Calculated properties

## monoclinic Tl₂Bi₂US₆ in C2/m, monoclinic
HSE results
calculated Eg (direct): 2.24 eV

## monoclinic Na₂TlInS₄ in P2/m, monoclinic
HSE results
calculated Eg (direct): 1.64 eV
calculated band gap including spin-orbit coupling: 1.53 eV
calculated lowest direct bandgap including spin-orbit interaction: 1.65 eV

## tetragonal CsRb₂ZnCl₅ in I4/mcm, tetragonal
HSE results
calculated Eg (direct): 5.76 eV
calculated band gap including spin-orbit coupling: 5.74 eV

## monoclinic KBaCuH₄ in P2₁/m, monoclinic
r²SCAN results
calculated Eg (direct): 2.58 eV

## CsRbSe3 in Cmc21
r2SCAN+rVV10 results
calculated Eg (direct): 1.17 eV

## tetragonal NaCaScF₆ in P4₂nm, tetragonal
HSE results
calculated Eg (direct): 9.25 eV
calculated band gap including spin-orbit coupling: 9.25 eV

## triclinic C₁₂H₂₀CoN₂O₁₂ in P1̄, triclinic
HSE results
calculated Eg (direct): 3.29 eV

## TiP2S6 in Fdd2
HSE results
calculated Eg (direct): 2.41 eV
calculated band gap including spin-orbit coupling: 2.38 eV

## monoclinic AgPaSiO₅ in C2/c, monoclinic
HSE results
calculated Eg (direct): 4.57 eV
calculated band gap including spin-orbit coupling: 4.35 eV
calculated lowest direct bandgap including spin-orbit interaction: 4.41 eV

## monoclinic C₄H₁₄O₆P₂Sn in P2₁/c, monoclinic
HSE results
calculated Eg (direct): 7.21 eV
calculated band gap including spin-orbit coupling: 7.10 eV
calculated lowest direct bandgap including spin-orbit interaction: 7.21 eV

## monoclinic Ag₂Co₂NpS₆ in C2/m, monoclinic
HSE results
calculated Eg (direct): 1.57 eV

## orthorhombic copper manganite in Imma, orthorhombic
HSE results
calculated Eg (direct): 1.97 eV

## tetragonal Ag₂GaAsSe₄ in I4̄, tetragonal
HSE results
calculated Eg (direct): 1.71 eV
calculated band gap including spin-orbit coupling: 1.39 eV

## triclinic AgPbAsO₄ in P1̄, triclinic
HSE results
calculated Eg (direct): 3.71 eV
calculated band gap including spin-orbit coupling: 3.29 eV
calculated lowest direct bandgap including spin-orbit interaction: 3.56 eV

## rhombohedral ZnMnSe₂ in R3m, rhombohedral
HSE results
calculated Eg (direct): 2.45 eV

## triclinic C₁₈H₁₄Cl₂N₂Zn in P1̄, triclinic
HSE results
calculated Eg (direct): 3.73 eV
calculated band gap including spin-orbit coupling: 3.68 eV

## BeGaVO4 in Cmcm
HSE results
calculated Eg (direct): 3.49 eV

## triclinic C₂₆H₃₂N₄NiO₄P₂S₄ in P1̄, triclinic
HSE results
calculated Eg (direct): 3.92 eV

## orthorhombic LaMoN₃ in Ama2, orthorhombic
HSE results
calculated Eg (direct): 1.91 eV
calculated band gap including spin-orbit coupling: 1.83 eV

## monoclinic Ba₂SiSe₅ in Cm, monoclinic
HSE results
calculated Eg (direct): 1.82 eV
calculated band gap including spin-orbit coupling: 1.68 eV

## rhombohedral AlSiSe in R3̄m, rhombohedral
HSE results
calculated Eg (direct): 2.35 eV
calculated band gap including spin-orbit coupling: 1.75 eV

## LiCaYS3 in C2/m
HSE results
calculated Eg (direct): 2.69 eV
calculated band gap including spin-orbit coupling: 2.45 eV

## FrBrCl3 in P1
HSE results
calculated Eg (direct): 3.64 eV
calculated band gap including spin-orbit coupling: 3.51 eV
calculated lowest direct bandgap including spin-orbit interaction: 3.58 eV

## tetragonal BiCrWO₆ in P4₂nm, tetragonal
HSE results
calculated Eg (direct): 3.03 eV
calculated band gap including spin-orbit coupling: 2.71 eV

## Ba2GeO4 in Pnma
HSE results
calculated Eg (direct): 4.55 eV
calculated band gap including spin-orbit coupling: 4.55 eV

## monoclinic Cs₂LaPuSe₄ in P2/m, monoclinic
HSE results
calculated Eg (direct): 2.08 eV

## triclinic Ag₄SF in P1̄, triclinic
HSE results
calculated Eg (direct): 1.14 eV
calculated band gap including spin-orbit coupling: 0.46 eV

## tetragonal Rb₄OI₂ in I4/mmm, tetragonal
r2SCAN+rVV10 results
calculated Eg (direct): 1.20 eV
calculated band gap including spin-orbit coupling: 1.20 eV

## rhombohedral Ra₂PI in R3̄m, rhombohedral
HSE results
calculated Eg (direct): 1.93 eV
calculated band gap including spin-orbit coupling: 1.80 eV
calculated lowest direct bandgap including spin-orbit interaction: 1.80 eV

## rhombohedral CaB₉N in R3̄m, rhombohedral
HSE results
calculated Eg (direct): 1.45 eV
calculated band gap including spin-orbit coupling: 1.45 eV

## monoclinic LiV₂(PO₄)₃
r2SCAN+U results
calculated Eg (direct): 1.10 eV

## x-C2S
HSE results
calculated Eg (direct): 6.13 eV
calculated band gap including spin-orbit coupling: 6.13 eV